Simulation summary

According to r2SCAN+rVV10, C<sub>12</sub>H<sub>14</sub>N<sub>2</sub>OS (space group P-1) has a ratio of bulk modulus to shear modulus of 2.34, a longitudinal sound velocity v<sub>L</sub> of 3.70 km s⁻¹, a sound velocity v<sub>T</sub> (shear mode) of 1.93 km s⁻¹, a mean sound velocity v<sub>m</sub> of 2.16 km s⁻¹, a θ<sub>Debye</sub> of 307 K and a minimum phonon thermal conductivity of 0.96 W/(m·K).

According to DFT-r2SCAN, LaRuPdGe<sub>2</sub> (space group I-4m2) (remark: metallic, and in good metals electrons carry most of the heat) has a ratio of bulk modulus to shear modulus of 1.83, a longitudinal sound velocity v<sub>L</sub> of 4.92 km s⁻¹, a sound velocity v<sub>T</sub> (shear mode) of 2.77 km s⁻¹, a mean sound velocity v<sub>m</sub> of 3.08 km s⁻¹, a θ<sub>Debye</sub> of 343 K and a minimum phonon thermal conductivity of 0.82 W/(m·K).

According to r2SCAN+U, BaLaTi2O6 (space group P4/mmm) (remark: metallic, and in good metals electrons carry most of the heat) has a ratio of bulk modulus to shear modulus of 1.91, a longitudinal sound velocity v<sub>L</sub> of 7.11 km s⁻¹, a sound velocity v<sub>T</sub> (shear mode) of 3.95 km s⁻¹, a mean sound velocity v<sub>m</sub> of 4.40 km s⁻¹, a θ<sub>Debye</sub> of 564 K and a minimum phonon thermal conductivity of 1.5 W/(m·K).

At the DFT-r2SCAN level, YPdP (space group Pnma) (remark: metallic, and in good metals electrons carry most of the heat) shows a ratio of bulk modulus to shear modulus of 1.92, a longitudinal sound velocity v<sub>L</sub> of 5.46 km s⁻¹, a sound velocity v<sub>T</sub> (shear mode) of 3.03 km s⁻¹, a mean sound velocity v<sub>m</sub> of 3.37 km s⁻¹, a θ<sub>Debye</sub> of 383 K and a minimum phonon thermal conductivity of 0.93 W/(m·K).

At the DFT-r2SCAN level, MgZnW2N4 (space group P-3m1) shows a ratio of bulk modulus to shear modulus of 1.84, a longitudinal sound velocity v<sub>L</sub> of 6.70 km s⁻¹, a sound velocity v<sub>T</sub> (shear mode) of 3.76 km s⁻¹, a mean sound velocity v<sub>m</sub> of 4.19 km s⁻¹, a θ<sub>Debye</sub> of 584 K and a minimum phonon thermal conductivity of 1.7 W/(m·K).

According to DFT-r2SCAN, Ti<sub>2</sub>Ir<sub>2</sub>Au (space group P4/mbm) (remark: metallic, and in good metals electrons carry most of the heat) has a ratio of bulk modulus to shear modulus of 3.00, a longitudinal sound velocity v<sub>L</sub> of 4.62 km s⁻¹, a sound velocity v<sub>T</sub> (shear mode) of 2.22 km s⁻¹, a mean sound velocity v<sub>m</sub> of 2.49 km s⁻¹, a θ<sub>Debye</sub> of 295 K and a minimum phonon thermal conductivity of 0.80 W/(m·K).

According to r2SCAN+rVV10, CuC<sub>3</sub>N<sub>3</sub>H<sub>4</sub>Cl (space group P-1) has a ratio of bulk modulus to shear modulus of 2.30, a longitudinal sound velocity v<sub>L</sub> of 4.10 km s⁻¹, a sound velocity v<sub>T</sub> (shear mode) of 2.15 km s⁻¹, a mean sound velocity v<sub>m</sub> of 2.40 km s⁻¹, a θ<sub>Debye</sub> of 324 K and a minimum phonon thermal conductivity of 0.96 W/(m·K).

At the DFT-r2SCAN level, La<sub>2</sub>NiRh<sub>4</sub>P<sub>3</sub> (space group P-4m2) (remark: metallic, and in good metals electrons carry most of the heat) shows a ratio of bulk modulus to shear modulus of 2.73, a longitudinal sound velocity v<sub>L</sub> of 5.37 km s⁻¹, a sound velocity v<sub>T</sub> (shear mode) of 2.66 km s⁻¹, a mean sound velocity v<sub>m</sub> of 2.99 km s⁻¹, a θ<sub>Debye</sub> of 347 K and a minimum phonon thermal conductivity of 0.91 W/(m·K).

According to r2SCAN+rVV10, Sr4PbTe5 (space group I4/mmm) has a ratio of bulk modulus to shear modulus of 1.65, a longitudinal sound velocity v<sub>L</sub> of 3.56 km s⁻¹, a sound velocity v<sub>T</sub> (shear mode) of 2.06 km s⁻¹, a mean sound velocity v<sub>m</sub> of 2.29 km s⁻¹, a θ<sub>Debye</sub> of 205 K and a minimum phonon thermal conductivity of 0.39 W/(m·K).

At the DFT-r2SCAN level, Sc<sub>12</sub>Ni<sub>6</sub>Al (space group Im-3) (remark: metallic, and in good metals electrons carry most of the heat) shows a ratio of bulk modulus to shear modulus of 2.28, a longitudinal sound velocity v<sub>L</sub> of 5.54 km s⁻¹, a sound velocity v<sub>T</sub> (shear mode) of 2.92 km s⁻¹, a mean sound velocity v<sub>m</sub> of 3.26 km s⁻¹, a θ<sub>Debye</sub> of 363 K and a minimum phonon thermal conductivity of 0.89 W/(m·K).

At the r2SCAN+rVV10 level, In<sub>7</sub>Br<sub>9</sub> (space group Pa-3) shows a ratio of bulk modulus to shear modulus of 1.93, a longitudinal sound velocity v<sub>L</sub> of 2.45 km s⁻¹, a sound velocity v<sub>T</sub> (shear mode) of 1.35 km s⁻¹, a mean sound velocity v<sub>m</sub> of 1.51 km s⁻¹, a θ<sub>Debye</sub> of 143 K and a minimum phonon thermal conductivity of 0.29 W/(m·K).

According to r2SCAN+rVV10, C<sub>14</sub>H<sub>14</sub>CuN<sub>4</sub>O<sub>6</sub> (space group P-1) has a ratio of bulk modulus to shear modulus of 2.31, a longitudinal sound velocity v<sub>L</sub> of 3.87 km s⁻¹, a sound velocity v<sub>T</sub> (shear mode) of 2.03 km s⁻¹, a mean sound velocity v<sub>m</sub> of 2.27 km s⁻¹, a θ<sub>Debye</sub> of 316 K and a minimum phonon thermal conductivity of 0.97 W/(m·K).

According to DFT-r2SCAN, ZrP (space group Fm-3m) (remark: metallic, and in good metals electrons carry most of the heat) has a ratio of bulk modulus to shear modulus of 1.70, a longitudinal sound velocity v<sub>L</sub> of 6.81 km s⁻¹, a sound velocity v<sub>T</sub> (shear mode) of 3.91 km s⁻¹, a mean sound velocity v<sub>m</sub> of 4.34 km s⁻¹, a θ<sub>Debye</sub> of 489 K and a minimum phonon thermal conductivity of 1.2 W/(m·K).

At the DFT-r2SCAN level, LaMnCuP<sub>2</sub> (space group I-4m2) (remark: metallic, and in good metals electrons carry most of the heat) shows a ratio of bulk modulus to shear modulus of 2.18, a longitudinal sound velocity v<sub>L</sub> of 4.95 km s⁻¹, a sound velocity v<sub>T</sub> (shear mode) of 2.64 km s⁻¹, a mean sound velocity v<sub>m</sub> of 2.95 km s⁻¹, a θ<sub>Debye</sub> of 335 K and a minimum phonon thermal conductivity of 0.83 W/(m·K).

At the DFT-r2SCAN level, zircon-type ytterbium vanadate shows a ratio of bulk modulus to shear modulus of 2.70, a longitudinal sound velocity v<sub>L</sub> of 5.92 km s⁻¹, a sound velocity v<sub>T</sub> (shear mode) of 2.95 km s⁻¹, a mean sound velocity v<sub>m</sub> of 3.31 km s⁻¹, a θ<sub>Debye</sub> of 420 K and a minimum phonon thermal conductivity of 1.2 W/(m·K).

According to r2SCAN+U+rVV10, Na<sub>3</sub>MoCl<sub>6</sub> (sodium hexachloromolybdate(III)) (space group P-31c) has a ratio of bulk modulus to shear modulus of 2.59, a longitudinal sound velocity v<sub>L</sub> of 3.74 km s⁻¹, a sound velocity v<sub>T</sub> (shear mode) of 1.89 km s⁻¹, a mean sound velocity v<sub>m</sub> of 2.12 km s⁻¹, a θ<sub>Debye</sub> of 218 K and a minimum phonon thermal conductivity of 0.50 W/(m·K).